Calculated properties

When the gas-phase dissociation GaMe(iPr) → Ga(iPr) + CH3 is calculated with ωB97M-V//ωB97X-D3(BJ) (remark: not checked against measurements), the bond cleavage energy at 0 K is 1.43 eV.
When bond scission in a free Ta(OH)2 molecule to form Ta(OH) and OH is calculated with PBE0-D3(BJ)//ωB97X-D3(BJ) (remark: not checked against measurements; a ground state's spin is unsure), the bond cleavage energy at 0 K is 5.78 eV.
We ran ωB97M-V//ωB97X-D3(BJ) on the gas-phase dissociation InHMe → InMe + H (remark: not checked against measurements) and found that its bond cleavage energy at 0 K is 1.41 eV.
When the gas-phase dissociation Hf(OMe)4(PH3) → Hf(OMe)4 + PH3 is calculated with ωB97M-V//ωB97X-D3(BJ) (remark: not checked against measurements), the bond cleavage energy at 0 K is 0.08 eV.
When the gas-phase dissociation triaz → CH3CHNNNCH(CH3)2 + CH3 (parent molecule: the neutral radical of the 1,3-diisopropyltriazenido ligand) is calculated with PBE0-D3(BJ)//ωB97X-D3(BJ) (remark: not checked against measurements), the bond cleavage energy at 0 K is 1.39 eV.
When Li(OH)(g) dissociating to Li(g) and OH(g) is calculated with r2SCAN-D4//ωB97X-D3(BJ) (remark: not checked against measurements), the bond cleavage energy at 0 K is 4.17 eV.
We ran ωB97M-V//ωB97X-D3(BJ) on the reaction TaCl3(OH)(g) → TaCl2(OH)(g) + Cl(g) (remark: not checked against measurements; a ground state's spin is unsure; spin-contaminated) and found that its bond cleavage energy at 0 K is 4.21 eV.
When the gas-phase dissociation GeCl3(Me-amd) → GeCl3 + Me-amd (Me-amd: N,N'-dimethylacetamidinato) is calculated with B2GP-PLYP-D3(BJ)//ωB97X-D3(BJ) (remark: not checked against measurements), the bond cleavage energy at 0 K is 3.54 eV.
When the gas-phase dissociation Ir(Me-amd)(C2H4) → Ir(Me-amd) + C2H4 (Me-amd: N,N'-dimethylacetamidinato) is calculated with PBE0-D3(BJ)//ωB97X-D3(BJ) (remark: not checked against measurements), the bond cleavage energy at 0 K is 2.72 eV.
When the gas-phase dissociation SeOBr → SeBr + O is calculated with ωB97M-V//ωB97X-D3(BJ) (remark: not checked against measurements), the bond cleavage energy at 0 K is 3.74 eV.
When the gas-phase dissociation GaMe2(OSiH3) → GaMe2 + SiH3O is calculated with PBE0-D3(BJ)//ωB97X-D3(BJ) (remark: not checked against measurements), the bond cleavage energy at 0 K is 4.73 eV.
We ran B2GP-PLYP-D3(BJ)//ωB97X-D3(BJ) on the reaction SbFBr(g) → SbBr(g) + F(g) (remark: not checked against measurements) and found that its bond cleavage energy at 0 K is 4.28 eV.
When the gas-phase dissociation SnF2Br → SnF2 + Br is calculated with r2SCAN-D4//ωB97X-D3(BJ) (remark: not checked against measurements), the bond cleavage energy at 0 K is 1.32 eV.
We ran r2SCAN-D4//ωB97X-D3(BJ) on the gas-phase dissociation YCp2 → YCp + Cp (remark: not checked against measurements; a ground state's spin is unsure) and found that its bond cleavage energy at 0 K is 4.46 eV.
When the gas-phase dissociation CH3CF2 → CF2 + CH3 (parent molecule: 1,1-difluoroethyl radical) is calculated with PBE0-D3(BJ)//ωB97X-D3(BJ) (remark: not checked against measurements), the bond cleavage energy at 0 K is 2.81 eV.
When the gas-phase diatomic PbO dissociating to Pb + O is calculated with B2GP-PLYP-D3(BJ)//ωB97X-D3(BJ) (remark: not checked against measurements; an atom's spin-orbit lowering may be too small), the bond cleavage energy at 0 K is 4.25 eV.